Simulation summary

IrPt₃ (Pm-3m) by r²SCAN (remark: doubtful) => average v_F 3.707 10⁵ m/s